Computed values

Task: estimate the r2SCAN+rVV10 result for KTl2NdBr6 (R3).
Answer: Nd–Br nearest-neighbor distance 2.88 angstrom, K–Br nearest-neighbor distance 3.15 angstrom and Tl–Br nearest-neighbor distance 3.27 angstrom

Q: What does r²SCAN give for Zn11In (I41/amd, no. 141)?
A: The free-carrier plasma frequency is 5.44 eV, the RMS Fermi velocity is 8.55 ×10⁵ m/s, the ρλ is 15.2 ×10⁻¹⁶ Ω m², the minimum plasma energy ħω_p is 5.18 eV, the maximum Drude plasma frequency is 5.92 eV and the ρλ along the most favorable axis is 13.2 ×10⁻¹⁶ Ω m².